Computed values

| Crystal | Space group | Theory | Rigidity modulus [GPa] | Young's modulus [GPa] |
|---|---|---|---|---|
| Ti3Ga2N2 | P-3m1, no. 164 | r2SCAN | 98 | 245 |
| Ba4CaZnSe2O12 | R-3m | r2SCAN | 64 | 165 |
| ordered In2Se2.5S0.5 | I-4m2, no. 119 | r2SCAN | 15 | 41 |
| Mg3Pt5Be | P-62m, no. 189 | r2SCAN | 45 | 123 |
| Mg3FeSi4O12 | Pm | r²SCAN+U | 171 | 420 |
| TiTaB2 | Cmcm, no. 63 | r2SCAN | 219 | 513 |
| Hf5Rh2In4 | Pbam | r2SCAN | 64 | 163 |
| ordered Ba0.25Sr0.75Al2 | Pmm2, no. 25 | r2SCAN | 36 | 85 |
| Ni2GeSi3 | R-3m | r2SCAN | 54 | 145 |
| Sr2IrAl | R3m, no. 160 | r²SCAN+rVV10 | 10 | 27 |
| ThPaSe4 | P2/m, no. 10 | r²SCAN+D4 | 13 | 32 |
| ZrRuPo | F-43m | r2SCAN | 53 | 142 |